Calculated properties

Within r2SCAN+rVV10, an unsupported (100) nanosheet comprising 7 cationic layers of m-ZrO2 (P21/c) (bare) (remark: not checked against measurements) is found to have a mean cation Bader charge QB in cation layer 7 from the higher-vacuum-level side of 2.59 e. Within r2SCAN+rVV10, a free-standing (011) film of 12 cation layers cut from polar orthorhombic (Pca21) Hf0.5Zr0.5O2 (polar axis c, Hf and Zr in alternate planes, with 3 H2O taken up on each face and 1 × (H⁺ taken off on the positive face and H⁺ added on the negative face) per 37 Å² cell) (remark: not checked against measurements) is found to have a cation Bader charge averaged over cation layer 7 (layer 1 at the positive polar face) of 2.67 e, a cation Bader charge averaged over cation layer 8 (layer 1 at the positive polar face) of 2.67 e, a cation Bader charge averaged over cation layer 9 (layer 1 at the positive polar face) of 2.67 e, a cation Bader charge averaged over cation layer 10 (layer 1 at the positive polar face) of 2.67 e, a cation Bader charge averaged over cation layer 11 (layer 1 at the positive polar face) of 2.68 e and a cation Bader charge averaged over cation layer 12 (layer 1 at the positive polar face) of 2.66 e. Within r2SCAN+rVV10, a free-standing (101)-oriented film of polar orthorhombic HfO2 (Pmn21, 8 cation layers thick) (indexed on a 3.4 × 5.1 × 3.8 Å cell, bare, faces named by its polarization as cut) (remark: not checked against measurements; the film left that phase as it relaxed, and what it became depends on the search) is found to have a cation Bader charge averaged over cation layer 7 (layer 1 at the positive polar face) of 2.64 e and a cation Bader charge averaged over cation layer 8 (layer 1 at the positive polar face) of 2.59 e. Within r2SCAN+rVV10, a free-standing (110) film of 14 cation layers cut from zinc blende (F-43m) ZnO (indexed on a 4.5 × 4.5 × 4.5 Å cell, bare) (remark: not checked against measurements) is found to have a mean cation Bader charge QB in cation layer 7 from the surface, averaged over the upper and lower faces of 1.26 e. Within r2SCAN+rVV10, an unsupported (010) nanosheet of 12 cation layers taken from the θ polymorph of Al2O3 (C2/m) (indexed on a 11.8 × 2.9 × 5.6 Å cell, bare) (remark: not checked against measurements) is found to have a mean cation Bader charge QB in cation layer 7 from the higher-vacuum-level side of 2.50 e, a mean cation Bader charge QB in cation layer 8 from the higher-vacuum-level side of 2.50 e, a mean cation Bader charge QB in cation layer 9 from the higher-vacuum-level side of 2.50 e, a mean cation Bader charge QB in cation layer 10 from the higher-vacuum-level side of 2.50 e, a mean cation Bader charge QB in cation layer 11 from the higher-vacuum-level side of 2.49 e and a mean cation Bader charge QB in cation layer 12 from the higher-vacuum-level side of 2.48 e. Within r2SCAN+rVV10, a free-standing (001) film of 16 cation layers cut from rutile (P42/mnm) TiO2 (bare) (remark: not checked against measurements) is found to have a mean cation Bader charge QB in cation layer 7 from the surface, averaged over the upper and lower faces of 2.36 e and a mean cation Bader charge QB in cation layer 8 from the surface, averaged over the upper and lower faces of 2.36 e. an isolated slab of 13 cation layers cleaved from bulk rutile GeO2 (P42/mnm) along the (001) plane (bare) was studied in r2SCAN+rVV10 (remark: not checked against measurements), where its mean cation Bader charge QB in cation layer 7 from the surface, averaged over the upper and lower faces equals 2.59 e. Within r2SCAN+rVV10, free-standing wz-AlN(11-20) (bulk space group P6_3mc, thickness of 16 cation layers) (bare) (remark: not checked against measurements) is found to have a mean cation Bader charge QB in cation layer 7 from the surface, averaged over the upper and lower faces of 2.42 e and a mean cation Bader charge QB in cation layer 8 from the surface, averaged over the upper and lower faces of 2.42 e.